[HSE06 on r2SCAN geometries] amorphous 3:2:1 indium-gallium-zinc oxide, O atom (bonded to 1 In, 1 Ga and 1 Zn; to 2 In, 1 Ga and 1 Zn without the defect; 2.47 Å from the defect) at interstitial H (charge -1; as a hydroxyl; nearest metals Ga at 2.5 Å, Ga at 2.6 Å, Ga at 2.6 Å, In at 2.8 Å and In at 2.8 Å) (remark: such values missed their lab check; a learned potential made the glass; it may ionize in a larger cell; metals trap two of the electrons, and in HSE06 such forms are almost never as stable as charge +1; includes a lasting rearrangement of the glass): quadrupole coupling C_Q of ¹⁷O = 3.86 MHz
[r²SCAN] amorphous 2:3:1 indium-gallium-zinc oxide, O atom (bonded to 1 In, 1 Ga and 2 Zn; 3.28 Å from the defect) at interstitial H (charge -1; as H on metal; nearest metals Zn at 1.6 Å, Zn at 1.8 Å, In at 2.6 Å, Ga at 3.1 Å and Ga at 3.4 Å) (remark: such values missed their lab check; a learned potential made the glass; usually not the lowest form at this charge; includes a lasting rearrangement of the glass): quadrupole coupling C_Q of ¹⁷O = 2.39 MHz, field-gradient asymmetry η = 0.33
[LAK on r2SCAN geometries] amorphous In-Ga mixed oxide with a molar In-to-Ga ratio of 2:1, O atom (bonded to 3 In and 1 Ga; 3.46 Å from the defect) at an O vacancy with one H 4.1 Å away (charge -1; as H on metal; the missing O was bonded to 1 In and 2 Ga; the metals nearest to the vacant site are In at 1.6 Å, In at 1.6 Å, In at 2.9 Å, In at 3.2 Å and Ga at 3.5 Å) (remark: such values missed their lab check; a learned potential made the glass; metals trap two of the electrons, and in HSE06 such forms are almost never as stable as charge +1): quadrupole coupling C_Q of ¹⁷O = -2.59 MHz
[r²SCAN] amorphous In-Zn mixed oxide with a molar In-to-Zn ratio of 1:2, O atom (bonded to 2 In and 2 Zn; 3.31 Å from the defect) at an O vacancy (charge 0; the missing O was bonded to 2 In and 1 Zn; nearest metals In at 1.6 Å, Zn at 1.6 Å, In at 2.1 Å, Zn at 2.9 Å and Zn at 3.2 Å) (remark: such values missed their lab check; a learned potential made the glass; the sign means little, as η is near 1): quadrupole coupling C_Q of ¹⁷O = -2.48 MHz, field-gradient asymmetry η = 1